Calculated properties

Compound  Space group  System  experiment  Functional  Remark  Result
WSeS  P-6m2  (11-28) surface  -  r²SCAN+rVV10  -  surface energy 1.23 J m-2
KBaCu$_2$Sb$_2$ (potassium barium copper antimonide)  Pnnm  (021) facet  -  r²SCAN+rVV10  -  surface energy 0.75 J m-2
IrGa2  Fm-3m  -  -  r²SCAN+rVV10  -  shear modulus 29 GPa; Young's modulus of elasticity 81 GPa
MoF3  R-3c  -  -  r²SCAN+U  -  computed E$_{gap}$ 4.34 eV
Re$_2$RuB$_6$ (rhenium ruthenium boride)  Cmcm  (021) facet  -  r²SCAN  -  surface energy 3.33 J m-2
intermetallic PdGa$_3$  P4$_2$/mnm  -  -  r²SCAN  -  net magnetization 0.00 Bohr magnetons per atom
LiHf$_2$ZrN$_4$ (lithium hafnium zirconium nitride)  P4/mmm  -  -  r²SCAN  -  bulk modulus B 251 GPa
intermetallic DyHgGa  P6$_3$mc  -  -  GGA-PBEsol  4f moments left out  net magnetization 0.00 Bohr magnetons per atom
intermetallic Pd$_2$AuBe$_3$  P$\bar{3}$m1  -  -  r²SCAN  -  net magnetization 0.00 Bohr magnetons per atom
YAg$_2$Zn$_2$GaTe$_2$O$_{12}$  I4$_1$/acd  (110) facet  -  r²SCAN  -  surface energy 1.48 J m-2
RuAsP  Pmn2$_1$  -  RuAsP (phase not stated): band gap = 0.8 eV  r²SCAN  -  computed E$_{gap}$ 0.60 eV
MgHfTeO$_6$  P4$_2$nm  -  -  r²SCAN  -  heat of formation -2.46 eV/atom